{"formula": "amorphous InGaZnO4", "case": "H atom (neighbours In at 1.79 Å (which has 5 O), In at 2.18 Å (5 O); nearest O at 2.76 and 2.79 Å) at an O vacancy holding two H (charge +2; as one H on metal and a hydroxyl; the missing O was bonded to 3 In and 1 Zn; nearest metals In at 2.0 Å, In at 2.3 Å, In at 2.4 Å, Zn at 2.4 Å and Zn at 3.0 Å)", "xc": "DFT-r2SCAN", "remark": "such values missed their lab check, which had only other elements; a learned potential made the glass", "²H QCC (C_Q) [MHz]": 0.057, "η (EFG)": 0.08}